DFT results

compound; symmetry; case; theory; remark; result
ordered Sn₀.₂Si₀.₈; No. 119; neutral Si-on-Sn antisite, simulation box of 30 atoms; PBE0; -; "calculated width of the largest electronic gap close to EF 1.317 eV; calculated HOMO-LUMO energy gap ΔEHL 1.317 eV"
AgSb3; R-3m; neutral Ag vacancy, 52-atom cell, Sb-rich; r2SCAN meta-GGA; -; defect formation enthalpy ΔHf 0.81 eV
Co₂GaGe₂; No. 164; (0001) surface plane, t_film = 9.4 Å; r²SCAN+rVV10; doubtful: it includes the strain energy of another functional's geometry; surface formation energy 1.42 J/m2
Rb₂AgRhCl₆; No. 225; (110) surface plane, t_film = 10.5 Å; DFT (PBEsol); -; surface formation energy 0.28 J/m2
CsRb₂BiF₆; No. 146; neutral F monovacancy (site 1 of 2), 40-site supercell, all Δμ = 0 relative to the elemental phases; SevenNet-l3i5 (machine-learned potential); -; defect formation enthalpy ΔHf 4.19 eV
Hf₃ZrBi₂As₂; No. 156; -; DFT (PBEsol); -; "mean density of states in a window of roughly ±0.2 eV centred on EF 0.249 states/eV per atom; G_VRH 57.94 GPa; VRH-averaged elastic modulus E 148.5 GPa; elastic stiffness c11 158.3 GPa; elastic stiffness c12 81.71 GPa; elastic stiffness c13 92.35 GPa"
Sn2Ge9Si; P3m1; Ga substituting for Ge (site 7 of 9), 1 in 36; DFT (PBEsol); doubtful; energy of substitution 0.03 eV
CaMg₂Au₂; No. 123; neutral Au-on-Ca antisite, 30-site supercell, all Δμ = 0 relative to the elemental phases; HSE06 hybrid DFT; doubtful: it includes the strain energy of another functional's geometry; defect formation enthalpy ΔHf 2.37 eV
ZrMnGe₂; No. 129; (101) surface plane, t_film = 10.4 Å; PBEsol+DMFT; -; calculated band gap 0.00 eV
Sc₃Te₄; No. 2; I atom occupying a Te lattice site (4-fold site), 1 out of 20; r2SCAN meta-GGA; -; "lattice constant a 4.139 Å; unit-cell parameter b 7.234 Å; c-axis lattice parameter 7.941 Å; average distance from the dopant site to its 4 nearest neighbors 3.021 Å; change in average atomic volume 0.037 %"
Co₅Cu₂; No. 166; -; MEAM (force field); -; lowest ω_opt(Γ) (< 0 if imaginary) 55.61 cm⁻¹
W2Mo3S5Se5; Cm; -; r²SCAN+D3(BJ); -; "lattice constant a 12.88 Å; unit-cell parameter b 3.236 Å; c-axis lattice parameter 14.54 Å"
CaNbRh₂; -; (110)-oriented film, around 9 Å in thickness, indices relative to the ordered structure's axes; HISS; -; mean density of states in a window of roughly ±0.2 eV centred on EF 0.540 states/eV per atom
Ga₂AlSb₃; No. 186; (101̄0) surface plane, t_film = 11.2 Å; TM; -; E_vac − E_VBM 4.63 eV
Rb2Sb2Al2O7; P-3m1; (10-11) surface, 12.7 Å film; DFT (PBEsol); -; EA 2.83 eV
RbKCl₂F₁₂; No. 148; -; HSE06 hybrid DFT; -; calculated band gap 4.65 eV
Ti₂RhPtCu₂Al₂; No. 115; neutral Cu monovacancy (site 1 of 2), 32-site supercell, all Δμ = 0 relative to the elemental phases; DFT (PBEsol); -; defect formation enthalpy ΔHf 0.52 eV
IrO2; Pa-3; H substituting for O, 1 in 16; HSE06 hybrid DFT; doubtful: it includes the strain energy of another functional's geometry; energy of substitution 2.35 eV
Cd₃Zn₄Se₇; No. 146; neutral Cd monovacancy, 42-site supercell, all Δμ = 0 relative to the elemental phases; r2SCAN meta-GGA; doubtful; defect formation enthalpy ΔHf 3.59 eV
Ta₃Te₂; No. 139; -; r²SCAN+D3(BJ); -; mean density of states in a window of roughly ±0.2 eV centred on EF 0.455 states/eV per atom
Nb₆RuPd; No. 200; -; DFT (PBEsol); -; "mass per unit volume 9.505 g/cc; mean nearest-neighbour (NN) spacing 2.608 Å; lattice constant a 5.113 Å; mean separation ⟨d⟩ between niobium and its 14 closest neighbors 2.971 Å"
ordered Pt₃Ge₁.₅Si₀.₅; No. 38; (010) surface plane, t_film = 5.2 Å; HSE06 hybrid DFT; -; workfunction 5.15 eV
Mg3ZnAl3Ge2; P31m; neutral Zn-on-Al antisite, 27-atom cell; r2SCAN meta-GGA; -; mean density of states in a window of roughly ±0.4 eV centred on EF 0.247 states/eV per atom
VWCr₂; No. 123; neutral vanadium-on-W antisite, simulation box of 32 atoms; DFT (PBEsol); -; mean density of states in a window of roughly ±0.4 eV centred on EF 0.640 states/eV per atom